Within ωB97X-D3(BJ), gaseous GeS⁻ (doublet, anion of: germanium monosulfide) is found to have an internuclear separation R(Ge–S) of 2.099 Å.

atomic O adsorbed on hydroxylated tetragonal SrTiO3(001), SrO-ended, with 3.3 OH that bridge two Sr and 3.3 lattice OH per nm² (coverage 0.83 per nm²) was studied in HSE06-D3//r²SCAN+rVV10 (remark: not checked against measurements; the real surface's reconstruction is left out; the surface is metastable, as it has a lower form; a bond of the surface opens), where its electronic adsorption energy ΔE_ads, exothermic negative equals -2.40 eV and its ΔE_ads relative to ½ O2(g) equals 0.32 eV.

Within r²SCAN+rVV10, polar orthorhombic (Pca21) ZrO2 with Cr on 12.5% of the cation sites and compensating vacancies on 3.12% of the O sites (stress-free, one quasi-random Zr28Cr4O62 cell, single domain, axis 1 the long one and 3 along the polarization as counted from fluorite) (remark: not checked against measurements) is found to have a d33 of -1.7 pm/V, a d31 of -0.4 pm/V, a d32 of -3.0 pm/V, a d15 of -0.9 pm/V, a d24 of 9.0 pm/V and a clamped-film piezoelectric coefficient d33,f along c of -2.98 pm/V.

V_N at the a-type TED in AlN (P6_3mc) (Burgers vector 1/3⟨11-20⟩, line along [0001], glide plane (1-100), core structure: 4 ring, one defect per 10.0 Å of line) was studied in r²SCAN (remark: not checked against measurements), where its charge transition level ε(+3/+2) at the dislocation core, relative to the bulk VBM equals 0.64 eV, its charge transition level ε(+2/+1) at the dislocation core, relative to the bulk VBM equals 1.72 eV, its charge transition level ε(+1/0) at the dislocation core, relative to the bulk VBM equals 2.45 eV, its charge transition level ε(0/-1) at the dislocation core, relative to the bulk VBM equals 2.95 eV, its charge transition level ε(+3/+2) in the bulk, relative to the VBM equals 0.15 eV and its charge transition level ε(+2/+1) in the bulk, relative to the VBM equals 0.39 eV.